Compound; Symmetry; System; Theory; Density of states within about 0.2 eV of the Fermi level [states/eV per atom]; Energy relative to the unstrained cell [meV/atom]; Mean in-plane stress, positive in tension [GPa]
Ti4InAlN2; P-6m2; -2.4% biaxial strain in the (11-20) plane; DFT-PBEsol; 0.468; 17.16; -8.592